DFT results

Calculations on rhombohedral B2 S3 (space group R-3) with DFT-HSE06 yield a calculated smallest direct gap of 1.86 eV.
Calculations on trigonal bismuth telluride Bi₂Te₃ (space group P-3m1) with DFT-HSE06 yield a calculated smallest direct gap of 1.03 eV. As measured, Bi2Te3 (R-3m) has a smallest direct gap of 0.18 eV.
With DFT-HSE06, we obtain for monoclinic In2 Mg1 P4 Si1 (space group Pc) a calculated smallest direct gap of 2.05 eV and a bandgap calculated with spin–orbit coupling (SOC) of 2.05 eV.
Calculations on Au2MoO4 (space group P42/mcm) with DFT-HSE06 yield a calculated smallest direct gap of 0.82 eV and a bandgap calculated with spin–orbit coupling (SOC) of 0.73 eV.
Calculations on cubic Cr1 Ge1 La1 O6 Sr1 (space group F-43m) with DFT-HSE06 yield a calculated smallest direct gap of 3.65 eV.
With DFT-HSE06, we obtain for Ba4Sc6O13 (space group Iba2) a calculated smallest direct gap of 4.86 eV and a bandgap calculated with spin–orbit coupling (SOC) of 4.86 eV.
With DFT-HSE06, we obtain for tetragonal thallium cadmium telluride Tl₂Cd₅Te₈ (space group I-4m2) a calculated smallest direct gap of 0.77 eV.
Calculations on orthorhombic Ca2 Li2 Si1 Te1 (space group Pmc2₁) with DFT-HSE06 yield a calculated smallest direct gap of 0.55 eV.
With DFT-HSE06, we obtain for Y₂Zr₂O₇ pyrochlore a calculated smallest direct gap of 4.46 eV and a bandgap calculated with spin–orbit coupling (SOC) of 4.41 eV.
Calculations on LaRhC2 (space group P41) with DFT-HSE06 yield a calculated smallest direct gap of 0.47 eV, a bandgap calculated with spin–orbit coupling (SOC) of 0.20 eV, a crystallographic density Dx of 7.36 g/cc and an E_hull (compound itself excluded from the hull) of -7 meV/atom.
With DFT-HSE06, we obtain for orthorhombic O7 S1 Te2 (space group Pmn2₁) a calculated smallest direct gap of 5.03 eV and a bandgap calculated with spin–orbit coupling (SOC) of 4.80 eV.
Calculations on tetragonal gold indium aluminum sulfide Au₂InAlS₄ (space group I-42m) with r2SCAN+rVV10 yield a calculated smallest direct gap of 0.23 eV.
With DFT-HSE06, we obtain for tetragonal Ag2 Hg1 S4 Si1 (space group I-4) a calculated smallest direct gap of 2.18 eV and a bandgap calculated with spin–orbit coupling (SOC) of 1.92 eV.
With DFT-HSE06, we obtain for C8P4N12S8 (space group P-1) a calculated smallest direct gap of 4.45 eV.
Calculations on monoclinic H3 Li1 O6 Sn2 (space group Cm) with DFT-HSE06 yield a calculated smallest direct gap of 4.89 eV.
Calculations on monoclinic Dy15 F11 H4 O15 (space group Cm) with DFT-HSE06 (remark: 4f levels left out) yield a calculated smallest direct gap of 5.08 eV and a bandgap calculated with spin–orbit coupling (SOC) of 4.94 eV.
Calculations on LiMgSbO4 (space group I-4) with r2SCAN0 yield a calculated smallest direct gap of 5.87 eV, a crystallographic density Dx of 4.71 g/cc and an E_hull (compound itself excluded from the hull) of 28 meV/atom.
With HSE06+D3, we obtain for rhombohedral B2 F12 Hg3 (space group R-3) a calculated smallest direct gap of 4.10 eV, a bandgap calculated with spin–orbit coupling (SOC) of 3.61 eV, a crystallographic density Dx of 6.09 g/cc and an E_hull (compound itself excluded from the hull) of 5 meV/atom.
Calculations on NaGeNbO5 (space group P21/c) with DFT-HSE06 yield a calculated smallest direct gap of 4.88 eV.
With DFT-HSE06, we obtain for orthorhombic Al2 Se1 Si1 (space group Pna2₁) a calculated smallest direct gap of 2.11 eV, a bandgap calculated with spin–orbit coupling (SOC) of 1.92 eV, a crystallographic density Dx of 2.85 g/cc and an E_hull (compound itself excluded from the hull) of 75 meV/atom.
With DFT-HSE06, we obtain for lithium niobite (LiNbO₂) a calculated smallest direct gap of 2.41 eV.
With DFT-HSE06, we obtain for triclinic sodium copper aluminum oxide Na₃CuAl₄O₈ (space group P1) a calculated smallest direct gap of 3.28 eV, a crystallographic density Dx of 3.12 g/cc and an E_hull (compound itself excluded from the hull) of 40 meV/atom.
Calculations on orthorhombic gallium tin oxide Ga₂SnO₄ (space group Ama2) with DFT-HSE06 yield a calculated smallest direct gap of 4.25 eV, a crystallographic density Dx of 5.05 g/cc and an E_hull (compound itself excluded from the hull) of 51 meV/atom.
Calculations on rhombohedral silver magnesium hafnium selenide Ag₂MgHf₃Se₈ (space group R-3m) with DFT-HSE06 yield a calculated smallest direct gap of 1.05 eV, a bandgap calculated with spin–orbit coupling (SOC) of 0.90 eV, a crystallographic density Dx of 6.62 g/cc and an E_hull (compound itself excluded from the hull) of 22 meV/atom.
With DFT-HSE06, we obtain for CaY2O4 (space group Fd-3m) a calculated smallest direct gap of 5.93 eV.
Calculations on tetragonal I1 P1 Zn2 (space group I-42d) with DFT-HSE06 yield a calculated smallest direct gap of 2.84 eV and a bandgap calculated with spin–orbit coupling (SOC) of 2.68 eV.
Calculations on rhombohedral F2 O3 Sr4 (space group R-3m) with DFT-HSE06 yield a calculated smallest direct gap of 5.50 eV and a bandgap calculated with spin–orbit coupling (SOC) of 5.37 eV.
With DFT-HSE06, we obtain for KBiTiO4 (space group P21/c) a calculated smallest direct gap of 4.16 eV.
Calculations on rhombohedral lithium lanthanum cadmium oxide LiLa₃CdO₆ (space group R-3c) with r2SCAN0 yield a calculated smallest direct gap of 5.65 eV, a crystallographic density Dx of 7.13 g/cc and an E_hull (compound itself excluded from the hull) of 13 meV/atom.
With r2SCAN+U, we obtain for CaV4O8 (space group Cm) a calculated smallest direct gap of 0.45 eV.
With DFT-HSE06, we obtain for schiavinatoite (NbBO₄) a calculated smallest direct gap of 4.27 eV and a bandgap calculated with spin–orbit coupling (SOC) of 4.24 eV.
With DFT-HSE06, we obtain for monoclinic Cl2 Lu4 O10 S1 Zr3 (space group Pm) a calculated smallest direct gap of 4.57 eV.